Simulation summary

Crystal & Space group & Functional & Remark & Result \\
\hline
Cl$_4$K$_2$Ni & No. 123 & MS-B86bl & doubtful & hole eff. mass (directional harmonic avg.) 6.914 mₑ \\
Ag$_2$C$_6$CuK$_3$ & No. 12 & DFT-PBEsol & doubtful: it relaxed to a cell whose proportions differ from the given one's by over 8% & hole eff. mass (directional harmonic avg.) 1.124 mₑ; G$_{VRH}$ 16.68 GPa; modulus of elasticity (Hill average) 42.93 GPa; ω$_{max}$(Γ) of the simulation cell 1975 cm^-1; ΔE$_{mix}$ vs. P4/mmm KCuC$_2$ and P4/mmm KAgC$_2$ 0.931 meV per atom; isotropic Poisson ratio (VRH) 0.287 \\
Cs$_2$F$_5$K$_2$Rb & No. 12 & DFT-PBEsol & doubtful & hole eff. mass (directional harmonic avg.) 5.280 mₑ \\
scandium oxysulfide (Sc$_2$O$_2$S) & No. 164 & DFT (LDA) & - & hole eff. mass (directional harmonic avg.) 0.693 mₑ \\
BaCdO$_4$Sn & No. 26 & DFT-PBEsol & doubtful: two programs disagree under PBEsol & hole eff. mass (directional harmonic avg.) 5.037 mₑ \\
BeZn3S3Se & R3m & DFT-r2SCAN & - & hole eff. mass (directional harmonic avg.) 0.469 mₑ \\
GeHfO$_3$ & No. 11 & DFT-r2SCAN & doubtful & hole eff. mass (directional harmonic avg.) 1.589 mₑ \\
La$_2$NbO$_8$Ta & No. 8 & DFT (LDA) & doubtful & hole eff. mass (directional harmonic avg.) 2.571 mₑ \\
Ag$_2$Se$_2$Sr & No. 164 & DFT (LDA) & - & hole eff. mass (directional harmonic avg.) 0.189 mₑ; G$_{VRH}$ 19.22 GPa; modulus of elasticity (Hill average) 52.48 GPa; C$_{11}$ 97.69 GPa; C$_{12}$ 51.51 GPa \\
Rb3KH4 & Pm-3m & r²SCAN+D3(BJ) & - & hole eff. mass (directional harmonic avg.) 0.911 mₑ \\
Ag2RbPS4 & I-42m & DFT-r2SCAN & - & hole eff. mass (directional harmonic avg.) 0.614 mₑ \\
SSe$_2$TeZn$_4$ & No. 25 & PBEsol+U & doubtful & hole eff. mass (directional harmonic avg.) 0.444 mₑ \\
CF$_2$Sc$_2$ & No. 164 & HSE06+D3(BJ) & doubtful & hole eff. mass (directional harmonic avg.) 1.004 mₑ \\
Li$_2$LuS$_4$Y & No. 119 & LDA (VWN) & - & hole eff. mass (directional harmonic avg.) 0.540 mₑ \\
Bi$_4$Pd$_4$Zr$_3$ & No. 121 & DFT-r2SCAN & - & hole eff. mass (directional harmonic avg.) 0.561 mₑ; ω$_{max}$(Γ) of the simulation cell 194.5 cm^-1 \\
Na2HfO3 & C2/c & r²SCAN+D3(BJ) & doubtful & hole eff. mass (directional harmonic avg.) 2.729 mₑ \\